Computed values

* ordered InAs0.5Sb0.5 in P4/nmm: r2SCAN (remark: doubtful) density of states within about 0.2 eV of the Fermi level 0.311 states/eV per atom
* CrSi2-type tantalum digermanide, (11-20) face, 4.1 Å thick: PBEsol (remark: doubtful) density of states within about 0.2 eV of the Fermi level 0.546 states/eV per atom
* ZrRu2Si2, film, in (100) orientation,, thickness ≈ 8 Å, indices referred to the ordered cell, Pd substituted for the outermost Ru: r2SCAN density of states within about 0.2 eV of the Fermi level 0.554 states/eV per atom, spin polarisation near the Fermi level 12.83 %, largest spin moment on one atom 0.304 μB
* LaYS2 in R-3m: OFR2 density of states within about 0.2 eV of the Fermi level 0.523 states/eV per atom, mean Fermi velocity 6.131 10⁵ m/s
* K2NaCdF6 in I4/m, (100) surface, 9.0 Å film: PBEsol (remark: doubtful: the average over energy may be far from the value at the Fermi level itself, and can even change the other way) density of states within about 0.2 eV of the Fermi level 1.225 states/eV per atom
* Pt6Ag5 in C2/m, (100) surface, 7.4 Å film: PBEsol density of states within about 0.2 eV of the Fermi level 0.963 states/eV per atom
* RuIr3Co, film, in (001) orientation,, roughly 10 angstroms thick, using the ordered phase's crystallographic axes: LDA density of states within about 0.2 eV of the Fermi level 1.251 states/eV per atom, spin polarisation near the Fermi level -0.49 %, largest spin moment on one atom 1.124 μB
* Pd8InAl2 in C2/m, (100) surface, 12.9 Å film: r2SCAN density of states within about 0.2 eV of the Fermi level 0.395 states/eV per atom
* Cu2Zn3 in Fdd2: PBEsol density of states within about 0.2 eV of the Fermi level 0.229 states/eV per atom
* Mg5Sc4 in I4/mmm, (100) face, 9.4 Å thick: r2SCAN density of states within about 0.2 eV of the Fermi level 1.027 states/eV per atom
* Rh3Pd in I4/mmm: r2SCAN+rVV10 density of states within about 0.2 eV of the Fermi level 1.485 states/eV per atom, mean Fermi velocity 3.511 10⁵ m/s
* NbCoGe in Pnma, (001) face, 3.5 Å thick: vdW-DF3-opt2 density of states within about 0.2 eV of the Fermi level 1.279 states/eV per atom
* HfIrGe in Pnma, (100) face, 6.5 Å thick: r2SCAN+D3(BJ)+SOC density of states within about 0.2 eV of the Fermi level 0.525 states/eV per atom
* V2WSi2, film, in (100) orientation,, thickness ≈ 10 Å, indices referred to the ordered cell, Nb substituted for the outermost V: HSE06 density of states within about 0.2 eV of the Fermi level 0.411 states/eV per atom
* Pd3Se in Cmcm, (100) face, 7.7 Å thick: HISS density of states within about 0.2 eV of the Fermi level 0.239 states/eV per atom
* Au2PdSn in I-4m2, (100) surface, 6.1 Å film: HSE12s (remark: doubtful) density of states within about 0.2 eV of the Fermi level 0.318 states/eV per atom